Computed values

Within PBEsol on HSE06 geometries, Nb on the Hf site complexed with an O vacancy defect in monoclinic hafnium dioxide (charge +2, spin 1/2, on the O site with 3 Hf at a mean 2.08 Å, about C1 symmetry, nucleus: Nb with 6 O at 1.92 to 2.24 Å, part of the defect and with the most spin) (remark: transition-metal guests' couplings missed their lab check; much of the isotropic part may be the PAW potential's error; the PAW potential put a test molecule's isotropic part far off; the orbital term is left out, and may be large) is found to have an isotropic hyperfine parameter a(⁹³Nb) of 192 MHz.